First-principles data

Ba3Al2Zn (P4/mmm) by AM05 => E_f -0.04 eV atom⁻¹
CoSnF6 (R-3) by HSE06 => E_f -2.60 eV atom⁻¹
Ta2Ag (I4/mmm) by AM05 => E_f 0.15 eV atom⁻¹
NbC (columbium carbide) (P-6m2) by PBEsol => average DOS within approximately ±0.2 eV of the Fermi level 0.809 states/eV per atom, average Fermi velocity 3.703 10⁵ m/s